Computed values

Within GGA-PBEsol, SnAl<sub>2</sub>Ag<sub>21</sub> in Immm, #71 is found to have a ρ of 10.08 g/cm3, an average nearest-neighbor distance ⟨d<sub>NN</sub>⟩ of 2.830 angstrom, a cell parameter a of 5.757 angstrom, a b lattice parameter of 8.092 angstrom, a c-axis length of 17.24 angstrom and an average distance d<sub>avg</sub> from Al to the 12 nearest atoms of 2.846 angstrom.

Al<sub>2</sub>Cu<sub>3</sub>Zn<sub>3</sub>Ca<sub>4</sub> in Pm, #6 was studied in DFT-LDA, where its near-Fermi-level density of states (DOS, window half-width ≈ 0.4 eV) equals 0.475 states/eV per atom.

Within rVV10, TaHfSe<sub>2</sub>Te<sub>2</sub> in Cm, #8 is found to have a lowest ω<sub>opt</sub>(Γ) (< 0 if imaginary) of 65.68 1/cm.

Pd<sub>Si</sub> in tetragonal silicon(IV) sulfide in I-42d, #122 (1 of 8 replaced) was studied in mTASK, where its calculated largest gap near E<sub>F</sub> equals 2.803 eV and its calculated energy gap between occupied and unoccupied states equals 0.655 eV.

Within r2SCAN meta-GGA, a neutral Fe vacancy in Fe2Co5Si in Pbam (32-atom cell) is found to have an average outward displacement of the defect's nearest neighbors of -0.038 angstrom and a greatest distance moved by any host atom of 0.210 angstrom.

CaPtSn in P-62m was studied in PET-OMat-S (machine-learned potential) (remark: without LO-TO splitting), where its highest-frequency Γ mode without LO–TO splitting equals 205 1/cm.

Within GGA-PBEsol, Sr3Ca3Zn4Ga2 in P3m1 is found to have an E<sub>form</sub> of -0.2 eV per atom.

Neutral v<sub>As</sub> (site 2 of 3) in Ga<sub>4</sub>In<sub>3</sub>As<sub>7</sub> in R3, #146 (28 atoms per supercell) was studied in r2SCAN meta-GGA, where its average outward displacement of the defect's nearest neighbors equals -0.003 angstrom and its greatest distance moved by any host atom equals 0.606 angstrom.

Co<sub>6</sub>Ir<sub>2</sub>CuRu<sub>6</sub> in Cm, #8 was studied in GAM (remark: not the ground state), where its near-Fermi-level density of states (DOS, window half-width ≈ 0.4 eV) equals 1.308 states/eV per atom, its spin polarization ratio near the Fermi energy equals -16.54 % and its largest local magnetic moment (spin contribution) equals 1.803 μB.

Within HSE06 hybrid DFT, the (1 0 0) surface of ordered Ga<sub>0.6</sub>Al<sub>0.4</sub>P in Imm2, #44 (slab thickness = 7.7 Å) is found to have a specific surface energy of 0.9 J/m2.

Neutral v<sub>In</sub> (next to 1 In and 3 Te) in ordered In<sub>0.5</sub>Ga<sub>0.5</sub>S<sub>0.5</sub>Te<sub>0.5</sub> in Pm, #6 (32 atoms per supercell) was studied in GGA-PBEsol, where its average outward displacement of the defect's nearest neighbors equals -0.154 angstrom and its greatest distance moved by any host atom equals 0.494 angstrom.

The (11-20) surface of LaAgSeTe in R-3m (7.1 Å film) was studied in r2SCAN meta-GGA, where its ionization potential (IP) equals 4.6 eV.

KCrTe2 in R-3m was studied in GGA-PBEsol, where its elastic-constant Debye temperature T<sub>D</sub> equals 224.8 K.

The (001) surface of Au2Cu in I4/mmm (5.7 Å film) was studied in HSEsol+SOC, where its calculated energy band gap equals 0.0 eV.

Neutral H<sub>i</sub> in ReVW<sub>2</sub>S<sub>8</sub> in Imm2, #44 (24 atoms per supercell) was studied in GGA-PBEsol, where its calculated largest gap near E<sub>F</sub> equals 0.419 eV and its calculated energy gap between occupied and unoccupied states equals 0.000 eV.

The (11-20) surface of InNb<sub>4</sub>B<sub>2</sub>P in P-6m2, #187 (slab thickness = 6.5 Å) was studied in GGA-PBEsol, where its near-Fermi-level density of states (DOS, window half-width ≈ 0.2 eV) equals 0.508 states/eV per atom.

Within rVV10, Ti2HgCl4 in C2/m is found to have an E<sub>form</sub> of -1.4 eV per atom.

Within HSE06 hybrid DFT, neutral v<sub>O</sub> (site 2 of 4) in sodium lanthanum titanate in Pmn2<sub>1</sub>, #31 (40 atoms per supercell) is found to have a calculated largest gap near E<sub>F</sub> of 2.807 eV, a calculated energy gap between occupied and unoccupied states of 0.000 eV and a largest local magnetic moment (spin contribution) of 0.148 μB.

A sheet of Nb2Pt2Se3STe4 was studied in PET-MAD-S 1.6 (machine-learned potential), where its E<sub>form</sub> equals -0.5 eV per atom.

Within r2SCAN meta-GGA, the (100) surface of IrPdGe in P4/nmm (9.6 Å film) is found to have a specific surface energy of 1.5 J/m2.

The (0 0 1) surface of NiLa<sub>2</sub>S in Cmcm, #63 (slab thickness = 4.1 Å) was studied in HISS, where its workfunction equals 2.5 eV.

Within r2SCAN meta-GGA, neutral v<sub>Cl</sub> in CdCsCl<sub>2</sub>Br in P4/mmm, #123 (40 atoms per supercell) is found to have an average outward displacement of the defect's nearest neighbors of 0.177 angstrom and a greatest distance moved by any host atom of 0.240 angstrom.

The (1 0 0) surface of Rh<sub>2</sub>YAs<sub>2</sub> in P4/nmm, #129 (slab thickness = 8.3 Å) was studied in HSE06 hybrid DFT (remark: doubtful: it includes the strain energy of another functional's geometry), where its specific surface energy equals 1.0 J/m2.

Tl<sub>Rb</sub> in Cu<sub>2</sub>RbI<sub>3</sub> in Pnma, #62 (1 of 8 replaced) was studied in HSE06 hybrid DFT (remark: doubtful: it includes the strain energy of another functional's geometry), where its energy of substitution equals 1.9 eV.